First-principles data

We ran DFT-PBEsol on Sc-doped Σ3 (111)[1$\bar{1}$0] symmetric tilt grain boundary in bcc Mo (1 solute atom per 0.69 nm²) (remark: only its sign in r2SCAN was checked against measurements) and found that its Rice-Wang change in the work of separation per solute atom (negative if embrittling) (solute at its most stable site on either fracture surface) is -1.14 eV.
We ran DFT-PBEsol on Ti-for-Al substitution at the Σ5 (310)[001] STGB of θ-CuAl$_{2}$ (1 solute atom per 0.91 nm²) (remark: not checked against measurements) and found that its Rice-Wang change in the work of separation per solute atom (negative if embrittling) (solute left where the cleavage finds it) is 0.46 eV.
We ran DFT-r2SCAN on the Σ5 (210)[001] symmetric tilt CSL boundary in L1₂ Al$_{3}$Sc with Sc substituted by Zn (1 solute atom per 1.12 nm²) (remark: not checked against measurements) and found that its Rice-Wang change in the work of separation per solute atom (negative if embrittling) (solute left where the cleavage finds it) is 0.02 eV, its change in the work of separation per area (solute left where the cleavage finds it) is 0.00 J/m² and its free-surface segregation energy from a substitutional site in bulk Al3Sc (negative if bound) (solute left where the cleavage finds it) is -0.96 eV.
We ran DFT-r2SCAN on P substituting for Al at the metastable form of the coincidence interface of IrAl(110) with O-terminated α-quartz SiO2(0001) (one solute atom per 1.27 nm², matched at 10:6 surface cells, rotated by 0°, SiO2 strained by 1.4% and -0.6%) (remark: this method missed its lab check; an idealized interface, with no sites tried inside the SiO2; the partner has distorted; the clean interface may be only metastable; the host has moments that may be an artifact; the conductor would break within itself first; the fracture surfaces are metastable; the bare oxygen-rich face may have a lower form) and found that its Rice-Wang change in the work of separation per solute atom (negative if embrittling) (solute on the IrAl fracture surface) is -2.07 eV and its change in the work of separation per area (solute on the IrAl fracture surface) is -0.26 J/m².
We ran RPBE on fcc Rh Σ7 (321)[$\bar{1}$11] symmetrical tilt boundary containing Mn (1 solute atom per 0.81 nm²) (remark: only its sign in r2SCAN was checked against measurements) and found that its Rice-Wang change in the work of separation per solute atom (negative if embrittling) (solute at its most stable site on either fracture surface) is -0.26 eV.
We ran DFT-PBEsol on S substituting for Mo at the tetragonal MoSi$_{2}$(110)/Ti-terminated TiN(111) coincidence interface (solute coverage 1 atom per 0.71 nm², 4:9 coincidence cell, 0.1° rotation, TiN strained 0.9% and 0.6%) (remark: the same calculation in r2SCAN missed its lab check; an idealized interface, with no sites tried inside the TiN; the conductor would break within itself first) and found that its Rice-Wang change in the work of separation per solute atom (negative if embrittling) (solute on the MoSi2 fracture surface) is -2.05 eV.
We ran DFT-r2SCAN on S at the coincidence-site interface joining Cu(001) to TiN(001) (solute coverage 1 atom per 0.83 nm², 13:9 coincidence cell, 33.7° rotation, TiN strained 1.5% and 1.5%) (remark: this method missed its lab check; an idealized interface, with no sites tried inside the TiN) and found that its Rice-Wang change in the work of separation per solute atom (negative if embrittling) (solute on the TiN fracture surface) is -0.18 eV and its change in the work of separation per area (solute on the TiN fracture surface) is -0.03 J/m².
When the Cl_Si substitutional defect at the (101) twin boundary in MnP-type NiSi (1 solute atom per 1.01 nm²) is calculated with DFT-r2SCAN (remark: not checked against measurements; the fracture surfaces are metastable), the Rice-Wang change in the work of separation per solute atom (negative if embrittling) (solute at its most stable site on either fracture surface) is -3.36 eV, the change in the work of separation per area (solute at its most stable site on either fracture surface) is -0.53 J/m² and the free-surface segregation energy from a substitutional site in bulk NiSi (negative if bound) (solute at its most stable site on either fracture surface) is -3.99 eV.
When W at the coincidence interface of Mo(001) with TiN(001) (one solute atom per 0.79 nm², matched at 8:9 surface cells, rotated by 45°, TiN strained by -0.7% and -0.7%) is calculated with DFT-r2SCAN (remark: this method missed its lab check; an idealized interface, with no sites tried inside the TiN), the Rice-Wang change in the work of separation per solute atom (negative if embrittling) (solute on the Mo fracture surface) is -0.14 eV and the change in the work of separation per area (solute on the Mo fracture surface) is -0.03 J/m².
When Mo segregated at the Σ9 (221)[1$\bar{1}$0] symmetric tilt grain boundary in fcc Cu (1 solute atom per 0.77 nm²) is calculated with DFT-PBEsol (remark: only its sign in r2SCAN was checked against measurements), the Rice-Wang change in the work of separation per solute atom (negative if embrittling) (solute left where the cleavage finds it) is 0.75 eV.
We ran DFT-PBEsol on W-for-Al substitution at the Σ5 (310)[001] symmetric tilt grain boundary in IrAl of CsCl type (1 solute atom per 0.85 nm²) (remark: not checked against measurements) and found that its Rice-Wang change in the work of separation per solute atom (negative if embrittling) (solute at its most stable site on either fracture surface) is 0.13 eV.
We ran DFT-PBEsol on Cu-for-Ru substitution at the Σ7 (321)[$\bar{1}$11] STGB of CsCl-type RuAl (1 solute atom per 1.00 nm²) (remark: not checked against measurements) and found that its Rice-Wang change in the work of separation per solute atom (negative if embrittling) (solute at its most stable site on either fracture surface) is -0.35 eV.